C16H14Cl2N4OZn in P-1 by r²SCAN+rVV10 shifted to the HSE06 gap → refractive index at long wavelengths 1.75, electronic permittivity 3.05, refractive index at 589 nm 1.78, birefringence at long wavelengths 0.074, birefringence at 589 nm 0.083, Abbe number 30
TaW3Mo4 in Immm by DFT (r2SCAN) → states at the Fermi level per eV per atom of its element (Ta 5d) 0.31, states at the Fermi level per eV per atom of its element (W 5d) 0.33, states at the Fermi level per eV per atom of its element (Mo 4d) 0.39
Mn8Ge in Fmmm by DFT (r2SCAN) → shear modulus 36.2 GPa, Young's modulus 94.5 GPa, Poisson ratio 0.31, density 6.40 g/cm³, hydrostatic bulk modulus 80.9 GPa, universal anisotropy index 10
orthorhombic Ga8 Rh3 Tb3 in Immm by DFT (r2SCAN) → interband ε2 (3 eV) 17, interband ε2 (5 eV) 9.2
orthorhombic Si1 Ta3 in Pnma by DFT (r2SCAN) → mean Bader basin volume (Ta) 16.6 Å³, mean Bader basin volume (Si) 17.5 Å³
tetragonal Cu1 Sc1 Zr2 in I4/mmm by DFT (r2SCAN) → net moment 0.06 μB per atom
ZnZr4N3 in P63/mmc by DFT (r2SCAN) → calculated band gap 0.00 eV
hexagonal LiN3·H2O in P6_3/mcm by DFT (r2SCAN) → distance to the next valence band 0.22 eV
rhombohedral As1 P1 Sn2 in R3m by r²SCAN+rVV10 shifted to the HSE06 gap → calculated onset above band gap 0.78 eV, onset of direct absorption at 10 per μm 2.02 eV, direct absorption at 589 nm 14 per μm, efficiency of an ideal solar cell 0.5 μm thick by direct absorption 13.4 %
C15H23AlSi in P-1 by r²SCAN+rVV10 → calculated band gap 2.63 eV
tetragonal As2 O1 S1 Sr5 in P4/mmm by r²SCAN+rVV10 → electron density of states mass 0.39 m_e, effective density of conduction states at 300 K 6.1e+18 per cm³, distance to the next conduction band 0.38 eV, hole mass 0.45 m_e, hole density of states mass 1.1 m_e, effective density of valence states at 300 K 3e+19 per cm³
orthorhombic Fe2 Ni3 Rh1 in Cmmm by DFT (r2SCAN) → interband ε2 (0.5 eV) 44, interband ε2 (0.75 eV) 37, interband ε2 (1 eV) 33, interband ε2 (1.25 eV) 34, interband ε2 (1.5 eV) 37, interband ε2 (2 eV) 33